Calculated properties

[the Bethe-Salpeter equation (on r2SCAN's bands)] Na2AlRhO4 (C2/m): E(S1) − E(T1) = 463.2 meV, S1 exciton binding energy (BSE) = 1.785 eV, energy separation from S1 to the first bright excitonic state = 1257 meV
[the Bethe-Salpeter equation (on r2SCAN's bands)] F2 O1 (Pnma, No. 62): E(S1) − E(T1) = 1383.2 meV, S1 exciton binding energy (BSE) = 6.397 eV
[the Bethe-Salpeter equation (on r2SCAN's bands)] Cu2 Li2 S4 Ti1 (I-42m, No. 121): E(S1) − E(T1) = 51.1 meV, S1 exciton binding energy (BSE) = 0.641 eV
[the Bethe-Salpeter equation (on r2SCAN's bands)] F4 Na1 Rh1 (Cmmm, No. 65): E(S1) − E(T1) = 765.9 meV, S1 exciton binding energy (BSE) = 3.469 eV